Calculated properties

compound & symmetry & method & result \\
\hline
BaCo$_2$P$_4$O$_{14}$ & P-1 & r²SCAN+U & second-order elastic constant C$_{44}$ 42.1 GPa; second-order elastic constant C$_{55}$ 37.9 GPa; second-order elastic constant C$_{66}$ 47.0 GPa; second-order elastic constant C$_{14}$ -7.7 GPa; second-order elastic constant C$_{15}$ 5.8 GPa; second-order elastic constant C$_{16}$ 4.3 GPa \\
Sr-Mg-Au-In compound SrMg$_2$Au$_2$In & P-3m1 & r²SCAN & reflection dip wavelength λ$_{dip}$ 660 nm; minimum reflectance of the dip 59 % \\
copper magnesium iron oxide Cu$_3$MgFe$_4$O$_{12}$ & Im-3 & r²SCAN+U & abs(C$_Q$) for Mg 1.24 MHz; highest NQR transition frequency for Mg 0.373 MHz; EFG tensor eigenvalue V$_{zz}$ for Fe -3.23 ×10²¹ V/m²; asymmetry parameter of the electric field gradient at Fe 0.36; EFG tensor eigenvalue V$_{zz}$ for O -10.1 ×10²¹ V/m²; asymmetry parameter of the electric field gradient at O 0.33 \\
AcCm$_3$N$_4$ & Amm2 & r²SCAN & total magnetic moment 21 μB per formula unit; saturation magnetization 1.76 T \\
iron oxide Fe$_{10}$O$_{11}$ & P-1 & r²SCAN+U & second-order elastic constant C$_{44}$ 62.5 GPa; second-order elastic constant C$_{55}$ 68.1 GPa; second-order elastic constant C$_{66}$ 66.6 GPa; second-order elastic constant C$_{14}$ -8.6 GPa; second-order elastic constant C$_{15}$ -8.9 GPa; second-order elastic constant C$_{16}$ 16.7 GPa \\
strontium calcium sulfide Sr$_4$CaS$_5$ & I4/mmm & r²SCAN + spin-orbit coupling & r2SCAN+SOC band gap 2.83 eV \\
Ba-Sr-Bi compound BaSrBi & P4/nmm & r²SCAN+rVV10 & N(E$_F$) 0.037 per eV per atom \\
Ce3PdPt2InSn2 & Amm2 & r²SCAN & bare plasma frequency ω$_{pl}$ 1.79 eV; Fermi-surface rms average of v$_F$ 2.06 ×10⁵ m/s; resistivity–mean free path product (ρλ) 38.4 ×10⁻¹⁶ Ω m²; smallest principal plasma frequency 1.23 eV; maximum Drude plasma frequency 2.44 eV; resistivity scaling figure of merit ρλ for the best axis 22.8 ×10⁻¹⁶ Ω m² \\
potassium gadolinium iodide K$_3$GdI$_6$ & C2 & r²SCAN+rVV10 & absolute value of the spin moment μ$_S$ at the Gd site (SOC included) 6.98 μB; net μ$_{spin}$ (SOC) 6.98 μB per formula unit \\
stannite copper zinc germanium sulfide & I-42m & r²SCAN & electron eff. mass (ab plane) 0.19 m₀; effective electron mass in the c direction 0.22 m₀ \\
Pd2CuP & Pnma & r²SCAN & EFG tensor eigenvalue V$_{zz}$ for Cu 2.08 ×10²¹ V/m²; asymmetry parameter of the electric field gradient at Cu 0.77; abs(C$_Q$) for Cu 11.1 MHz; highest NQR transition frequency for Cu 6.06 MHz; EFG tensor eigenvalue V$_{zz}$ for P 1.34 ×10²¹ V/m²; asymmetry parameter of the electric field gradient at P 0.57 \\
Sr2RhCu6Zn & C2/m & r²SCAN & ΔE$_f$ -0.09 eV/atom \\
RbK2UCl6 & R3 & r²SCAN+U & electron effective mass 2.60 m₀ \\
ZrTl$_2$I$_5$Cl & I4mm & r²SCAN+rVV10 & chlorine 3p occupation number per atom 5.4; chlorine 3p band centre (filled states only, valence band top at zero) -3.16 eV \\
Ti-Co-Ga compound TiCo$_4$Ga$_3$ & I4/mmm & r²SCAN & ε$_1$ at 633 nm 13; imaginary part of the relative permittivity at 633 nm 19 \\
lanthanum iridium indium germanide LaIr$_4$In$_2$Ge$_4$ & I-42m & r²SCAN & K$_0$ 154 GPa \\
ZrSi2-type LuGe$_2$ & - & r²SCAN & lutetium 5d occupation number per atom 2.3; normalized first moment of the occupied Lu 5d projected density of states about E$_F$ -2.79 eV; lutetium 4f occupation number per atom 14; normalized first moment of the occupied Lu 4f projected density of states about E$_F$ -4.63 eV; germanium 4s occupation number per atom 1.4; normalized first moment of the occupied Ge 4s projected density of states about E$_F$ -8.26 eV \\
actinium gallium fluoride AcGaF$_6$ & R-3m & r²SCAN shifted to the HSE06 gap & long-wavelength refractive index 1.55; high-frequency dielectric constant 2.41; refractive index at 589 nm 1.56; double refraction at long wavelengths 0.022; birefringence at 589 nm 0.022; Abbe's number 100 \\
La2Pd5Zn4 & Fmmm & r²SCAN & imaginary dielectric function ε$_2$ (interband only) at 3 eV 11; imaginary dielectric function ε$_2$ (interband only) at 5 eV 6.4 \\
bismuth indium bromide BiInBr$_4$ & C2/c & r²SCAN+rVV10 & avg. Bader charge (Bi) 1.49 e; avg. Bader charge (In) 0.74 e; avg. Bader charge (Br) -0.56 e \\
CoGe2 & Cmce & r²SCAN & average atomic basin volume of cobalt from Bader analysis 11.8 Å3; average atomic basin volume of germanium from Bader analysis 15.3 Å3 \\
EuOHI & C2/m & r²SCAN & effective mass of electrons at an angle of 14° to [101] 0.31 m₀; electron effective mass along [010] 0.32 m₀; effective mass of electrons at an angle of 14° to [10−1] 0.34 m₀ \\
PbFCl-type NdSF & - & r²SCAN & average atomic basin volume of neodymium from Bader analysis 16.8 Å3; average atomic basin volume of sulfur from Bader analysis 25.4 Å3; average atomic basin volume of fluorine from Bader analysis 11.8 Å3 \\
V2MnPd6 & C2/m & r²SCAN & worst-axis resistivity scaling figure of merit ρ$_0$ × λ 18.3 ×10⁻¹⁶ Ω m²; spin polarization of the current 22 % \\